DFT results

1. Be2 Mg2 N2 O1 (#166): diffusion Monte Carlo on cohesion (with LDA's fixed nodes) atomisation energy per atom calculated with diffusion QMC 4.89 eV per atom
2. Si1 Te4 (#81): diffusion Monte Carlo on cohesion (with LDA's fixed nodes) atomisation energy per atom calculated with diffusion QMC 2.79 eV per atom
3. dry ice (carbon dioxide): diffusion Monte Carlo on cohesion (with LDA's fixed nodes) atomisation energy per atom calculated with diffusion QMC 5.73 eV per atom
4. boric oxide (#60): diffusion Monte Carlo on cohesion (with LDA's fixed nodes) atomisation energy per atom calculated with diffusion QMC 6.67 eV per atom; vs experimental value: B2O3 (phase not stated): cohesive energy = 6.467 eV per atom (heats of formation)
5. K4BeP2 (Fdd2): diffusion Monte Carlo on cohesion (with LDA's fixed nodes) atomisation energy per atom calculated with diffusion QMC 2.42 eV per atom
6. anti-K2NiF4-type Ba4Sb2O: diffusion Monte Carlo on cohesion (with LDA's fixed nodes) atomisation energy per atom calculated with diffusion QMC 3.91 eV per atom
7. Be4 N4 Si1 (#25): diffusion Monte Carlo on cohesion (with LDA's fixed nodes) atomisation energy per atom calculated with diffusion QMC 5.41 eV per atom
8. cubic barium chloride: diffusion Monte Carlo on cohesion (with LDA's fixed nodes) atomisation energy per atom calculated with diffusion QMC 4.54 eV per atom; vs experimental value: BaCl2 (Pnma): cohesive energy = 4.42 eV per atom (heats of formation)
9. SbBr2Cl9 (P-1): diffusion Monte Carlo on cohesion (with LDA's fixed nodes) atomisation energy per atom calculated with diffusion QMC 1.83 eV per atom
10. As1 N2 Na1 (#122): diffusion Monte Carlo on cohesion (with LDA's fixed nodes) atomisation energy per atom calculated with diffusion QMC 3.59 eV per atom
11. N11 Si6 Y3 (#100): diffusion Monte Carlo on cohesion (with LDA's fixed nodes) atomisation energy per atom calculated with diffusion QMC 6.34 eV per atom
12. AlSiCN (Pna21): diffusion Monte Carlo on cohesion (with LDA's fixed nodes) atomisation energy per atom calculated with diffusion QMC 6.05 eV per atom
13. C1 Cl1 Mg1 Sc1 (#186): diffusion Monte Carlo on cohesion (with LDA's fixed nodes) atomisation energy per atom calculated with diffusion QMC 4.67 eV per atom
14. Se2 Te1 (#5): diffusion Monte Carlo on cohesion (with LDA's fixed nodes) atomisation energy per atom calculated with diffusion QMC 2.44 eV per atom
15. BaSr2O3 (P-3m1): diffusion Monte Carlo on cohesion (with LDA's fixed nodes) atomisation energy per atom calculated with diffusion QMC 5.14 eV per atom
16. As4 Ba2 Si1 (#122): diffusion Monte Carlo on cohesion (with LDA's fixed nodes) atomisation energy per atom calculated with diffusion QMC 3.73 eV per atom
17. B1 Ca2 F1 O3 (#62): diffusion Monte Carlo on cohesion (with LDA's fixed nodes) atomisation energy per atom calculated with diffusion QMC 6.11 eV per atom
18. BaSi(PO4)2 (C2/m): diffusion Monte Carlo on cohesion (with LDA's fixed nodes) atomisation energy per atom calculated with diffusion QMC 5.84 eV per atom
19. FeOCl-type zirconium nitride bromide: diffusion Monte Carlo on cohesion (with LDA's fixed nodes) atomisation energy per atom calculated with diffusion QMC 6.02 eV per atom
20. rock-salt calcium telluride: diffusion Monte Carlo on cohesion (with LDA's fixed nodes) atomisation energy per atom calculated with diffusion QMC 4.04 eV per atom; vs experimental value: cohesive energy = 662 kJ/mol (heats of formation)
21. C2 Cs9 I7 N2 (#71): diffusion Monte Carlo on cohesion (with LDA's fixed nodes) atomisation energy per atom calculated with diffusion QMC 3.50 eV per atom
22. BaTe3 (P-421m): diffusion Monte Carlo on cohesion (with LDA's fixed nodes) atomisation energy per atom calculated with diffusion QMC 3.35 eV per atom
23. Cl4 F5 Rb1 (#87): diffusion Monte Carlo on cohesion (with LDA's fixed nodes) atomisation energy per atom calculated with diffusion QMC 1.89 eV per atom
24. Be2 Mg1 N2 (#164): diffusion Monte Carlo on cohesion (with LDA's fixed nodes) atomisation energy per atom calculated with diffusion QMC 4.78 eV per atom